AuZr₄S₈ in No. 216; r²SCAN; bulk modulus K: 66 GPa
Cu2ZnO4 in R3m; r²SCAN; intraband plasma frequency: 1.40 eV; Fermi velocity vF (rms): 1.30 ×10⁵ m/s; product of resistivity and mean free path: 36.6 ×10⁻¹⁶ Ω m²; lowest plasma frequency ωp: 0.30 eV; largest intraband plasma frequency: 1.71 eV; product of resistivity and electron mean free path along the most favourable axis: 24.9 ×10⁻¹⁶ Ω m²
Ti6IrAl in Amm2; r²SCAN; Ti-3d N(EF) per eV per Ti atom: 0.51; Ir-5d N(EF) per eV per Ir atom: 0.18; Al-3p N(EF) per eV per Al atom: 0.26
Na₂ZrGeO₅ in No. 14; HSE06; calculated min. direct gap: 5.22 eV; bandgap calculated with spin–orbit coupling (SOC): 5.22 eV
Ti2PtAl3 in Cmmm; r²SCAN; shear modulus G: 83.1 GPa; elastic modulus (E): 209 GPa; Poisson's ratio (μ): 0.26; ρ_calc: 6.69 g/cc; incompressibility K: 144 GPa; universal elastic anisotropy index: 0.69
BaYPt in No. 129; r²SCAN; magnetic moment: 0.05 μB/atom
HfTi₂InN in No. 123; r²SCAN; interband part of Im ε(ω) at a photon energy of 0.5 eV: 58; interband part of Im ε(ω) at a photon energy of 0.75 eV: 40; interband part of Im ε(ω) at a photon energy of 1 eV: 31; interband part of Im ε(ω) at a photon energy of 1.25 eV: 23; interband part of Im ε(ω) at a photon energy of 1.5 eV: 18; interband part of Im ε(ω) at a photon energy of 2 eV: 16
Y₃MgRhIr₂Sn₂ in No. 38; r²SCAN; intraband plasma frequency: 3.13 eV; Fermi velocity vF (rms): 4.05 ×10⁵ m/s; product of resistivity and mean free path: 21.9 ×10⁻¹⁶ Ω m²; lowest plasma frequency ωp: 1.93 eV; largest intraband plasma frequency: 4.49 eV; product of resistivity and electron mean free path along the most favourable axis: 10.9 ×10⁻¹⁶ Ω m²
Ca₄AuGa₃ in No. 25; r²SCAN; Fermi-level DOS including spin-orbit effects: 0.60 per eV per atom
Sr5Bi3Br in P63/mcm; r2SCAN+rVV10; magnitude of the Br quadrupole coupling constant: 14.3 MHz; highest Br NQR frequency: 7.13 MHz
CaNi₂Zn₄ in No. 139; r²SCAN; average Bader charge of Ca: 1.30 e; average Bader charge of Ni: -0.33 e; average Bader charge of Zn: -0.16 e
LaGd₃S₆ in No. 11; r²SCAN; magnetic moment: 0.00 μB/atom
La₆Rh₃Pt in No. 11; r²SCAN; resistivity–mean free path product along the worst axis: 37.7 ×10⁻¹⁶ Ω m²
Ga₄Al₂O₉ in No. 165; r²SCAN; n(O 2p) per atom summed over filled states: 5.0; centroid of the occupied O 2p PDOS (E_VBM = 0): -2.33 eV
NaZnSc(SO₄)₃ in No. 161; r2SCAN shifted to the HSE06 gap; zero-frequency electronic refractive index: 1.59; high-frequency relative permittivity: 2.53; RI at 589 nm: 1.60; birefringence in the long-wavelength limit: 0.009; double refraction for 589 nm light: 0.009; Abbe's number: 64
Er2ReB6 in Pbam; r²SCAN; Fermi-level density of states: 0.19 per eV per atom
Cs2Zn3GeAs4 in C222; r2SCAN+rVV10; interband part of Im ε(ω) at a photon energy of 0.5 eV: 0.85; interband part of Im ε(ω) at a photon energy of 0.75 eV: 0.72; interband part of Im ε(ω) at a photon energy of 1 eV: 0.84; interband part of Im ε(ω) at a photon energy of 1.25 eV: 1.2; interband part of Im ε(ω) at a photon energy of 1.5 eV: 1.1; interband part of Im ε(ω) at a photon energy of 2 eV: 2.0
Ni₄Sb in No. 87; r²SCAN; n(Ni 3d) per atom summed over filled states: 8.9; barycentre of the filled part of the Ni 3d band referenced to the Fermi energy: -1.86 eV; n(Sb 5s) per atom summed over filled states: 1.5; barycentre of the filled part of the Sb 5s band referenced to the Fermi energy: -11.24 eV; n(Sb 5p) per atom summed over filled states: 3.6; barycentre of the filled part of the Sb 5p band referenced to the Fermi energy: -5.38 eV
Zr₆FeRu₅ in No. 71; r²SCAN; bulk modulus K: 182 GPa
BaCuN in No. 131; r²SCAN; ħω_p (intraband, unscreened): 1.56 eV; lowest principal unscreened plasma frequency: 1.38 eV; energy of the lowest-lying plasmon: 0.65 eV; transparency bandwidth above the plasmon resonance: 0.10 eV; absorptance averaged over the solar spectrum in the opaque limit: 73 %; luminous transmittance of a 10 nm thick film: 52 %
Rb3RuO5 in P3121; r²SCAN; splitting between the top valence band and the next same-spin band: 0.00 eV; energy distance to the opposite-spin VBM: 0.05 eV
NdO(NO₃) in No. 54; HSE06 (remark: 4f levels left out); calculated min. direct gap: 4.50 eV
ordered NaIn₀.₅Ga₀.₅F₃ in No. 146; r2SCAN shifted to the HSE06 gap; direct-transition absorption onset at α = 1 × 10⁴ cm⁻¹: 4.72 eV; calculated energy difference ΔE (absorption onset minus band gap): 0.31 eV; direct-transition absorption onset at α = 10 × 10⁴ cm⁻¹: 4.93 eV; direct absorption coefficient at 589 nm: 0.00 per μm; ideal PCE at 0.5 μm absorber thickness (direct transitions only): 0.0 %
Mn₂FeC in No. 14; r²SCAN; Fermi-level density of states: 0.49 per eV per atom